First-principles data

Pt6ScMg8 (R-3), point defect Va(Mg)^0 (11-fold site), 30-atom cell; r2SCAN; mean density of states in a window of roughly ±0.4 eV centred on E_F 0.361 states/eV per atom
SrY2F8 (C2/m); DD-PBE0; optical absorption threshold at 10 per micron 12.98 eV; R at 589 nm 3.377 %; index of refraction n for 589 nm light 1.450; extinction coefficient κ (λ = 589 nm) 0.000; index of refraction n for 193 nm light 1.497; extinction coefficient κ (λ = 193 nm) 0.000